Computed values

* tetragonal P42/nmc Hf0.5Zr0.5O2 (100) film sandwiched between W(110) electrodes under short-circuit conditions, 8 cation planes thick, ordered alloy, clamped to the polar phase's lattice, pseudocubic indices, fourfold axis in the plane along the polar phase's long axis, bcc W strained to fit the film, abrupt single-domain model: LDA on r²SCAN+rVV10 geometries (remark: not checked against measurements) energy relative to the same capacitor with a polar film 52 meV per formula unit, part of the energy relative to the polar capacitor that comes from the two interfaces and the field -0.05 J/m²
* a shorted capacitor of monoclinic (P21/c) ZrO2 (001) between Ti-ended TiN(111) electrodes, 8 cation planes thick, clamped to the polar phase's lattice, twofold axis a along the polar phase's long axis, rock-salt TiN strained to fit the film, abrupt single-domain model: PBEsol with a finer k-mesh on r²SCAN+rVV10 geometries (remark: not checked against measurements) energy relative to the same capacitor with a polar film -16 meV per formula unit